First-principles data

SevenNet-l3i5+D3(BJ) (machine-learned potential) predicts that HfSSe [P21/m] (-1.6% uniaxial strain along [001]) (remark: without LO-TO splitting) has a highest zone-center phonon of 316 cm-1.

RPBE gives Cu₂AuAl [Fm3̄m] a density of states within about 0.2 eV of the Fermi level of 0.261 states/eV per atom and a mean Fermi velocity of 12.36 10⁵ m/s.